formula & case & theory & remark & result \\
\hline
pristine wurtzite ZnO(10$\bar{1}$0) & etch step (*Br)2(*O)2(*OH)Zn → the surface without it + ZnBr2(g) (ZnBr2 leaving; once the site has reacted with 2 HBr), 1.34 nm² cell & HSE06-D3(BJ)//r²SCAN+rVV10 & not checked against measurements; it's only for a move to another site & reaction energy to the adsorbed products, before desorption 0.16 eV \\
nitrogen vacancy with an added fluorine atom near the interface of Si$_3$N$_4$ deposited on the polar faces of Al$_{0.25}$Ga$_{0.75}$N & 1.4 Å into the Al0.25Ga0.75N from interface 1, the metal face, (0001), of Al0.25Ga0.75N against Si3N4 & HISS & one site in one model; shallow levels aren't counted & q(E$_F$ = E$_{VBM}$), Al$_{0.25}$Ga$_{0.75}$N 2 e; most stable defect charge when the Fermi energy is at the bottom of the Al$_{0.25}$Ga$_{0.75}$N conduction band 0.00 e \\
dissociation of adsorbed SiH$_3$Cl into SiH$_3$* and Cl* on the Ru/Si-terminated (110) surface of CsCl-type RuSi at an extra Si precoverage of 14.4 nm⁻² & 0.97 nm² cell & harmonic transition-state theory on RPBE//rev-vdW-DF2 & the reactant is unbound in this method, so this means little & log10 of the forward rate constant in s⁻¹ at 200 °C 0.8; log10 of the forward rate constant in s⁻¹ at 300 °C 2.8; log10 of the forward rate constant in s⁻¹ at 400 °C 4.1 \\
pristine (110) surface of rutile GeO$_2$ & ordered monolayer of the phosphonic acid C6H7O3P (R-PO(OH)2 → RPO3H* + H*, R = phenyl, H* on a surface anion), 4.2 molecules per nm², 3 per cell & r²SCAN+rVV10 on rev-vdW-DF2 geometries & not checked against measurements; sensitive to the slab's thickness; not every molecule is bonded to the surface; protons moved, so the layer isn't quite the equation's product & grafting energy per molecule from the vapour onto the ungrafted surface (favourable when negative) -3.00 eV \\
reaction Mo((CH3)3CN)2(N(CH3)2)2(g) + 2 SiH3CH3(g) → MoSi2(s) + 2 (CH3)3CNH2(g) + 2 CH3NCH2(g) + C2H4(g) + 3 H2(g) & - & r²SCAN+rVV10//rev-vdW-DF2 & this method missed its lab check, putting depositions too far uphill & electronic energy of reaction 1.10 eV; reaction Gibbs energy at 200 °C with all gaseous species at partial pressures of 1 bar -2.18 eV; reaction Gibbs energy at 300 °C with all gaseous species at partial pressures of 1 bar -2.81 eV; reaction Gibbs energy at 400 °C with all gaseous species at partial pressures of 1 bar -3.45 eV \\
cubic BN (F-43m) with Si on 1.56% of the B sites (1.3×10²¹ cm⁻³) & periodic array of neutral dopants, at the undoped r2SCAN lattice, no spin-orbit coupling & TASK on r²SCAN geometries & not checked against measurements & E$_F$ − E$_C$ (rigid-band approximation, undoped host at the same electron concentration) 0.508 eV; Fermi-level DOS of the undoped crystal in the rigid-band approximation (RBA) at the same electron density n 4.1e+21 per eV per cm³ \\
substitutional Cl on the O site in amorphous In-Ga-O (In:Ga = 3:1) & mean over sites & HSE & a learned potential made the glass; not checked against measurements & energy change on filling the oxygen vacancy from ½Cl$_2$ (charge +2 before and +1 after, Fermi level at the conduction band edge, negative if favourable) -1.03 eV \\
interstitial H at the (101) twin boundary in monoclinic HfO2 & charge +1, one solute atom per 0.82 nm² & GGA-PBEsol & not checked against measurements; no finite-size charge correction & segregation energy at the most stable site, relative to an interstitial site in bulk HfO$_2$ (negative = favourable) -0.12 eV \\